Computed values

Within r²SCAN ΔSCF on r²SCAN+rVV10 geometries, a surface O atom (bonded to 3 Ti; accepting an H bond from N; 0.1 Å below the adsorbate-free surface's top heavy atom; one of 3 alike) beside reacted Hf(NMe2)4 (turned into C8H27HfN4 (with H3 from the slab, on O)) on TiN(111) with a complete O monolayer at the would-be N positions and 1/3 ML of H bound to O (adsorbed at an areal density of 0.62/nm²) (remark: its lab check passed, but had no case like this; an idealized termination; other products may be lower; the hole is probably overscreened in this small cell) is found to have a core-level O 1s binding energy (from the Fermi level, calibrated to one measured line) of 530.55 eV. Mg grain-boundary diffusion in fcc Al along the Σ5 (210)[001] symmetric tilt boundary was studied in r2SCAN (remark: this method missed its lab check), where its energy of the substitutional Mg above the most stable state of Mg there equals 0.00 eV, its energy of the pair of substitutional Mg and a vacancy on Al sites above the most stable state of Mg there equals 0.24 eV and its energy of the Mg interstitial or interstitialcy above the most stable state of Mg there equals 0.25 eV. The etch step *ZnF2 + HF(g) → *ZnF2-F + H (on 1 O), where F is shared with Zn and Zn (HF splitting its H-F bond) on fluorinated wurtzite ZnO(0001) with 5.6 F per nm² in bridging sites (simulation cell of 1.08 nm²) was studied in HSE06-D3(BJ)//r²SCAN+rVV10 (remark: not checked against measurements; the polar slab has an unscreened field), where its adsorption energy before reaction (negative if bound) equals -0.95 eV and its reaction energy (from the separated reactants to the product) equals -0.82 eV. Within HSE06-D3//r²SCAN+rVV10, NH$_{2}$ on fluorinated tetragonal (anatase) TiO$_{2}$(001) with terminal F at 4.7 nm⁻² (molecularly adsorbed at 0.78 per nm²) (remark: not checked against measurements; the real surface's reconstruction is left out) is found to have an adsorption energy (negative if bound) of -0.87 eV. Within r²SCAN molecular dynamics, the recoil ejection of Al from the surface of α-Al$_{2}$O$_{3}$(0001) fluorinated with 15.3 bridging F per nm² (Al recoil perpendicular to and away from the surface, site 2.89 Å below the outermost atom, 6 Al–O surface bonds, cell area 1.37 nm², 0 K) (remark: not checked against measurements; it probably has to squeeze past another atom) is found to have a threshold recoil energy (at which the Al leaves as AlF3) of 16.5 eV. Within HSE06 on r²SCAN geometries, an O atom (bonded to 1 Ga and 3 Zn; 2.95 Å from the defect) at an O vacancy (charge +2; the missing O was bonded to 1 Ga and 2 Zn; nearest metals Zn at 2.4 Å, Ga at 2.4 Å, Zn at 3.0 Å, Zn at 3.2 Å and Zn at 3.5 Å) in amorphous Ga-Zn mixed oxide with a molar Ga-to-Zn ratio of 1:2 (remark: such values missed their lab check; a learned potential made the glass) is found to have a quadrupole coupling C_Q of ¹⁷O of -3.13 MHz. Within a mean-field microkinetic model on RPBE//rev-vdW-DF2 (worse than guessing on published processes), thermal ALD of MoSi2 on Si-terminated hexagonal MoSi2(10-11) from Mo(PF3)6, then Si2H6 (doses: 10 Pa for 2 s then 100 Pa for 10 s, with 5 s purges) (remark: this model missed its lab check; no growth of MoSi2; that may be false, as this functional puts deposition too far uphill) is found to have a net Mo growth per cycle (400 °C) of 0.00 atoms/nm² and a net Si growth per cycle (400 °C) of 0.00 atoms/nm². An O atom (bonded to 3 In at 2.06 to 2.16 Å) in In-Ga-Zn oxide (amorphous, 3:1:1 metal atomic ratio) (pristine structure from quench run 6) was studied in HSE06 on r²SCAN geometries (remark: such values missed their lab check; a learned potential made the glass; the sign means little, as η is near 1), where its quadrupole coupling C_Q of ¹⁷O equals 4.37 MHz. An O atom (bonded to C; one of 2 alike) of intact adsorbed dicobalt hexacarbonyl tert-butylacetylene on clean Mo(110) (adsorbed at an areal density of 0.65/nm²) was studied in r²SCAN+rVV10 (remark: partly dissociated, with a bond stretched by over 18%), where its bond length O-C equals 1.14 Å and its height above the adsorbate-free surface's top heavy atom equals 4.7 Å. Within HSE06 on r²SCAN geometries, an O atom (bonded to 3 In; 3.82 Å from the defect) at interstitial H (charge -1; as H on metal; nearest metals Ga at 1.7 Å, In at 2.0 Å, Ga at 2.6 Å, In at 3.6 Å and Ga at 3.7 Å) in amorphous In-Ga mixed oxide with a molar In-to-Ga ratio of 3:1 (remark: such values missed their lab check; a learned potential made the glass; usually not the lowest form at this charge) is found to have a quadrupole coupling C_Q of ¹⁷O of 5.37 MHz. An O atom (neighbours Zn at 1.93 Å (which has 4 O), Zn at 1.96 Å (4 O), Zn at 2.06 Å (5 O), Zn at 2.07 Å (5 O)) in amorphous Ga-Zn mixed oxide with a molar Ga-to-Zn ratio of 1:5 (undefected host, quenched structure no. 2, broadening width 1 eV, energies corrected to reproduce the experimental peak in ZnO) was studied in LAK with a full core hole on r²SCAN geometries (remark: not checked against measurements; a learned potential made the glass), where its peak cross-section of the O K-edge absorption (1st of 4 peaks) equals 0.82 Mb, its peak cross-section of the O K-edge absorption (2nd of 4 peaks) equals 0.84 Mb, its peak cross-section of the O K-edge absorption (3rd of 4 peaks) equals 0.51 Mb and its peak cross-section of the O K-edge absorption (4th of 4 peaks) equals 0.67 Mb. An O atom (neighbours Ga at 1.86 Å (which has 4 O), Ga at 1.87 Å (4 O), Ga at 1.88 Å (4 O)) in amorphous Ga-Zn mixed oxide with a molar Ga-to-Zn ratio of 2:1 (pristine structure from quench run 8) was studied in r²SCAN ΔSCF (remark: not checked against measurements; a learned potential made the glass), where its core-level O 1s binding-energy shift (relative to its element's mean in the defect-free film) equals 0.75 eV. interstitial Cl in amorphous In-Ga-Zn oxide (In:Ga:Zn = 1:3:2) (mean over sites) was studied in HSE06 (relaxed in HSE06) (remark: a learned potential made the glass; not checked against measurements; a lower hop is often missed; one hop doesn't show how mobile it is), where its lowest single-hop barrier (charge -1, Cl moves to another place) equals 1.34 eV. Within PBEsol ΔSCF on r²SCAN+rVV10 geometries, a surface W atom (bonded to 10 W, and to Mo of the adsorbate; level with the adsorbate-free surface's top heavy atom) beside reacted Mo(NtBu)2(NMe2)2 (split into C10H24MoN3 (on W) and C2H6N (on W)) on clean W(110) (adsorbed at an areal density of 0.67/nm²) (remark: its lab check passed, but had no case like this; other products may be lower) is found to have a core-level W 4f7/2 binding energy (from the Fermi level, calibrated to one measured line) of 31.09 eV and a core-level W 4f7/2 binding-energy shift (relative to the substrate's own line) of -0.31 eV. HfF$_{4}$* → HfF$_{3}$* + F* on Hf/N-terminated HfN(100) was studied in harmonic transition-state theory on r²SCAN+rVV10//rev-vdW-DF2 (remark: the same calculation in rev-vdW-DF2 missed its lab check on barriers), where its log10 of the forward rate constant in s⁻¹ (200 °C) equals -0.6, its log10 of the forward rate constant in s⁻¹ (300 °C) equals 1.8, its log10 of the forward rate constant in s⁻¹ (400 °C) equals 3.5, its log10 of the backward rate constant in s⁻¹ (300 °C, per site at unit coverages) equals 4.2 and its log10 of the reaction probability per collision from the gas (300 °C) equals 0.0. Within HSE06 on r²SCAN geometries, an O atom (neighbours Zn at 1.90 Å (which has 3 O), Zn at 1.99 Å (4 O), Zn at 2.03 Å (5 O), In at 2.40 Å (5 O); 2.14 Å from the defect) at an O vacancy with one H 3.8 Å away (charge 0; as H on metal; the missing O was bonded to 2 In and 1 Zn; the metals nearest to the vacant site are Zn at 1.6 Å, Ga at 1.8 Å, Zn at 2.2 Å, Zn at 3.1 Å and In at 3.1 Å) in In-Ga-Zn oxide (amorphous, 2:1:2 metal atomic ratio) (remark: not checked against measurements; a learned potential made the glass; this form is never the stable one in HSE06) is found to have an isotropic ¹⁷O hyperfine coupling of -29.8 MHz, a principal ¹⁷O hyperfine value (smallest in size) of -18.9 MHz, a principal ¹⁷O hyperfine value (middle in size) of -19.0 MHz and a principal ¹⁷O hyperfine value (largest in size) of -51.4 MHz. Within r2SCAN, an H atom (of a hydroxyl; nearest O at 0.987 and 1.90 Å; its O has Zn at 2.07 Å (which has 4 O), Zn at 2.07 Å (4 O), Zn at 2.07 Å (4 O)) at interstitial H (charge +1; as a hydroxyl; nearest metals Zn at 2.3 Å, Zn at 2.3 Å, Zn at 2.6 Å, Zn at 2.9 Å and In at 3.0 Å) in amorphous In-Zn mixed oxide with a molar In-to-Zn ratio of 1:1 (remark: such values missed their lab check, which had only other elements; a learned potential made the glass) is found to have a quadrupole coupling C_Q of ²H of 0.230 MHz and a field-gradient asymmetry η of 0.08. An O atom (bonded to 4 In; 1.97 Å from the defect) at interstitial H (charge -1; as a hydroxyl; nearest metals In at 2.6 Å, In at 2.7 Å, In at 2.7 Å, In at 2.7 Å and In at 2.9 Å) in In$_{2}$O$_{3}$ in the amorphous phase was studied in r2SCAN (remark: not checked against measurements; a learned potential made the glass; it may ionize in a larger cell; metals trap two of the electrons, and in HSE06 such forms are almost never as stable as charge +1; without the cell's charged background, about 0.2 eV higher per unit of positive charge; with the core hole its sign may differ), where its initial-state O 1s binding-energy shift (relative to its element's mean in the defect-free film) equals 0.14 eV and its initial-state O 1s binding-energy shift (relative to the same atom without the defect) equals 0.06 eV. Within r2SCAN, interstitial O in HfZrO4 (space group Pc) (net spin 1 μB at charge +1 and 0 μB at charge 0) (remark: one charge is never the lowest (negative U); the host also self-traps holes; from an extrapolated curve; such barriers missed their lab check, and real ones can be far lower) is found to have a classical capture barrier from the configuration-coordinate curves (hole capture at charge 0) of 0.12 eV and a Marcus capture barrier (hole capture at charge 0) of 0.14 eV. Hf-site W (W$_{\mathrm{Hf}}$) in HfO$_{2}$ (space group Pca2$_{1}$) (charge -1, spin 3/2, about C1 symmetry, nucleus: W with 6 O at 2.07 to 2.23 Å, part of the defect and with the most spin) was studied in HSE06 (remark: transition-metal guests' couplings missed their lab check; the electron may be partly the host's own; the orbital term is left out, and may be large; the isotropic part lacks core polarization; in a test radical the isotropic part was over 25% off the all-electron value), where its axial ¹⁸³W hyperfine coupling b (A∥ = a + 2b) equals -2.94 MHz. Zr(NEtMe)4 adsorbed on fluorinated rutile SnO2(110), with 4.7 terminal F and 4.7 bridging F per nm² (molecularly adsorbed at 0.58 per nm²) was studied in rev-vdW-DF2//r²SCAN+rVV10 (remark: not checked against measurements; a lower structure may have been missed; depends on the slab's thickness; at best metastable, as a reacted form is lower in r2SCAN+rVV10), where its adsorption energy (negative if bound) equals -3.35 eV. Within harmonic transition-state theory on RPBE//rev-vdW-DF2, the reaction SiH2Cl2* → SiH2Cl* + Cl* on Si-terminated CoSi2(111) precovered with 2.7 Me-amd per nm² (1.49 nm² cell, Me-amd: N,N'-dimethylacetamidinate) (remark: the layer has a lower arrangement that the search missed; the barrier may be too low, as DFT didn't follow the whole path; any barrier to entering the layer is left out) is found to have a log10 of the reaction probability per collision from the gas (300 °C, if the layer doesn't block it) of -11.4. Within rev-vdW-DF2, the band of the Si-C stretch of CH3 bonded to Si (mixed with the wag of SiH2 bonded to C and Ge; one mode per cell) at the reacting site after the step SiH3CH3(g) → SiH2CH3* + H* (at the two atoms of one dimer (bare Ge and bare Ge)) on bare germanium (001) surface with a 2×1 reconstruction (in-plane cell area of 2.6 nm²) (remark: not checked against measurements; the product may have lower forms) is found to have an infrared intensity (per cell, field normal to the surface) of 13 km/mol. Within PBEsol on rescaled r²SCAN geometries, interstitial Cl in IrO2 (space group P42/mnm) (most stable site, Cl taken from HCl with release of H2) (remark: not checked against measurements) is found to have a solution energy (without zero-point energy) of 6.96 eV and a solution energy (with zero-point energy from r2SCAN) of 6.98 eV. Y-site Er (Er$_{\mathrm{Y}}$) in trigonal YOF (chemical potentials referenced to the elemental phases) was studied in rev-vdW-DF2 with HSE06 band edges (remark: the guest's 4f shell is frozen; not checked against measurements), where its formation energy with Fermi level in mid gap equals 0.22 eV and its most stable charge with Fermi level in mid gap equals 0.00 e. Al on Ga's site next to Li on Ga's site in β-Ga2O3 (space group C2/m) (charge -1, spin 1/2, on the Ga site with 4 O at a mean 1.84 Å and the Ga site with 6 O at a mean 2.00 Å, about C1 symmetry, nucleus: Ga with 6 O at 1.84 to 2.15 Å, 4.28 Å from the atom with the most spin) was studied in PBEsol on HSE06 geometries (remark: the isotropic part lacks core polarization), where its isotropic ⁶⁹Ga hyperfine coupling a equals -14.8 MHz and its axial ⁶⁹Ga hyperfine coupling b (A∥ = a + 2b) equals 0.29 MHz. Within RPBE//r²SCAN+rVV10, the reaction PH3(g) → PH2* + H* (dissociative adsorption; PH2 goes to the Ga atom and H to the N atom) at two bonded surface atoms (bare Ga and bare N) on clean GaAs(110) surface (A = 1.35 nm² per surface cell) (remark: not checked against measurements) is found to have an adsorption energy before reaction (negative if bound) of -0.22 eV, a reaction energy (from the separated reactants to the product) of -1.06 eV and a reaction energy (from the separated reactants to the product, at the best site found) of -1.32 eV. Al-site Ni (Ni$_{\mathrm{Al}}$) in wurtzite AlN (space group P6$_{3}$mc) (charge 0, spin 3/2, about C3v symmetry, nucleus: Ni with 4 N at 1.93 to 1.95 Å, part of the defect and with the most spin) was studied in HSE06 (remark: transition-metal guests' couplings missed their lab check; much of the isotropic part may be the PAW potential's error; the orbital term is left out, and may be large), where its principal ⁶¹Ni hyperfine value (smallest in size) equals 57.0 MHz, its principal ⁶¹Ni hyperfine value (middle in size) equals 57.0 MHz, its principal ⁶¹Ni hyperfine value (largest in size) equals 64.4 MHz and its core-polarization part of the isotropic ⁶¹Ni hyperfine coupling equals 60.0 MHz. the reaction Rh(EtCp)(chd)* → Rh(cyclo[C(CHCH3)CHCHCHCH])(chd)* + H* on Rh(111) precovered with 5.7 NH per nm² (1.57 nm² cell, chd: 1,3-cyclohexadiene) was studied in rev-vdW-DF2 (remark: this method missed its lab check on clean surfaces' barriers; the barrier may be too high, as the path starts above the reactants' lowest state; any barrier to entering the layer is left out), where its energy of the transition state relative to the gas-phase reactant equals 0.24 eV. Within r²SCAN+rVV10 on rescaled rev-vdW-DF2 geometries, substitutional H at a site 1.2 Å below the Cu(110) surface (H at the side of the vacancy, vacancy formation included) (remark: the same calculation in rev-vdW-DF2 missed its lab check on pure metals; metastable, as a structure with a displaced host atom lies lower) is found to have a substitution energy (H taken from gaseous ½ H2, Cu returned to solid Cu) of 0.84 eV and a segregation energy (from the like site 3.7 Å deep, negative if this site is favored) of -0.50 eV. NbBr$_{5}$ on Si-terminated NbSi$_{2}$(10$\bar{1}$2) with 6.5 preadsorbed CH$_{3}$ per nm² (in-plane cell area 1.53 nm²) was studied in r²SCAN+rVV10//rev-vdW-DF2 (remark: the same calculation in rev-vdW-DF2 missed its lab check on clean surfaces; the surface itself rearranges; includes a transfer of charge that depends on the cell, and is probably overstated; it may split as it lands; may include a further rebuilding of the surface), where its adsorption energy (negative if bound) equals -1.21 eV. Within PBEsol, Ni$_{3}$Sn$_{4}$ (space group C2/m) (Ni3Sn4-type structure, axes b < c < a, β = 105°, in shear on (010) along [001], other stresses relaxed) (remark: the same calculation in r2SCAN missed its lab check) is found to have an ideal shear strength (first peak of the true stress) of 8.32 GPa.